First-principles data

## WMo<sub>2</sub>Te<sub>6</sub> in No. 156
r2SCAN+SOC results
remark: The undoped crystal's own electrons and holes change the coefficient by 10 μV/K or more up to 10¹⁸ per cm³ at 600 K and up to 10¹⁹ at 900 K, and the second set's often at heavier doping and lower temperature too. Those values hang on the gap, and on giving electrons and holes the same relaxation time. r2SCAN usually makes a gap too narrow. HSE06 gives these bands a gap of 0.87 eV
intrinsic a-axis thermopower at 600 K: 64 μV K⁻¹
intrinsic a-axis thermopower at 900 K: 12 μV K⁻¹